| compound | symmetry | case | method | remark | result |
|---|---|---|---|---|---|
| CsCuZrS3 | Cmcm | bands: hse06, direction: fastest, kelvin: 300, field: 100, length: 50, screening: 0.08 | ensemble Monte Carlo (on r2SCAN's valleys corrected by HSE06, with an input set by hand) | with an input chosen by hand, with couplings borrowed from higher states | v_drift (electrons, F = 100 kV/cm) 0.57 10⁷ cm/s; average carrier energy for electrons under a 100 kV/cm applied field 0.050 eV; mean electron velocity over the first 50 nm of travel (E = 100 kV/cm) 0.55 10⁷ cm/s; electron drift mobility in the field direction from Monte Carlo simulation 65 cm² V⁻¹ s⁻¹ |
| Sr-La-Bi compound SrLa5Bi6 | C2/m | - | r2SCAN+rVV10 | - | shear elastic modulus 23 GPa; Young's modulus 60 GPa |
| rubidium hafnium sulfide (Rb4Hf3S14) | C2/c | - | r2SCAN+rVV10 | - | incompressibility 23 GPa |
| Pd-Cu-Al compound PdCu5Al2 | P-4m2 | - | DFT (r2SCAN) | - | incompressibility 156 GPa |